Calculated properties

Within DFT (LDA), Bi₃GaO₆(001) [P2₁/c, no. 14] (slab thickness = 8.1 Å) (remark: doubtful: it includes the strain energy of another functional's geometry) is found to have a surface energy of 1.0 J/m². Sc₃Pt₂Al(100) [Immm, no. 71] (slab thickness = 3.5 Å) was studied in r2SCAN+SOC, where its work function equals 3.0 eV. Cl substituting for C (next to 4 Nb and 1 Ta) in TaNbC2 [P-3m1] (1 in 16) was studied in optB88-vdW, where its density of states within about 0.4 eV of the Fermi level equals 0.387 states/eV per atom. Neutral V_Si (site 1 of 2) in NbWSi₂C₄ [P3m1, no. 156] (32-atom host supercell) was studied in r2SCAN+SOC, where its density of states within about 0.4 eV of the Fermi level equals 0.386 states/eV per atom. Ba₂CaRuO₆ [Fm3̄m, no. 225] was studied in hybrid DFT (HSE06) (remark: not the ground state; doubtful: the run may have ended in a false, metastable or unconverged electronic or spin state), where its density of states within about 0.2 eV of the Fermi level equals 0.423 states/eV per atom. Within rSCAN, P_Te in a sheet of InGeTe₃ (with 16.7% phosphorus) (remark: doubtful) is found to have a work function of 5.6 eV. In_Si in reidite (zirconium silicate) (substituted fraction x = 1/10) was studied in MS0 (remark: doubtful: it includes the strain energy of another functional's geometry), where its substitution energy equals 6.5 eV. FrLiMgTe₂ [I4̄m2, no. 119] was studied in DFT (r2SCAN), where its mean electron effective mass equals 0.21 electron masses. Within DFT (r2SCAN), the (100) surface of Ta4W3Mo4 [C2/m] (14.3 Å film) is found to have a work function of 3.8 eV. Cu₅NiSe₈ [F4̄3m, no. 216] was studied in WC, where its density of states within about 0.4 eV of the Fermi level equals 0.788 states/eV per atom. I_Br in Rb₂SeBr₄ [I4/mmm, no. 139] (substituted fraction x = 1/16) was studied in DFT-PBEsol, where its calculated widest gap near the Fermi level equals 1.678 eV and its calculated gap between filled and empty levels equals 1.678 eV. O_N in Hf₄InGaN₂ [P6̄m2, no. 187] (substituted fraction x = 1/8) was studied in DFT (r2SCAN), where its lattice constant a equals 3.216 Å, its lattice constant c equals 14.34 Å, its mean distance from the doped site to its 6 nearest neighbours equals 2.287 Å and its change in volume per atom equals -0.045 %. Within SevenNet-l3i5+D3(BJ) (machine-learned potential), SnPtO₄ [C2/m, no. 12] is found to have a lowest optical phonon at the zone centre (negative if imaginary) of 94.90 cm⁻¹. Within DFT-PBEsol, Hf4Cr2CN5 [P-3m1] is found to have a density of states within about 0.4 eV of the Fermi level of 0.322 states/eV per atom, a spin polarisation near the Fermi level of 2.54 % and a largest spin moment on one atom of 2.071 μB. Si substituting for As (4-fold site) in LaIrRhAs2 [Cmme] (1 in 12) was studied in PET-MAD-S 1.6 (machine-learned potential), where its substitution energy equals -0.5 eV. LaRhSn₂(100) [Cmcm, no. 63] (slab thickness = 4.5 Å) was studied in HSE12s, where its work function equals 3.5 eV.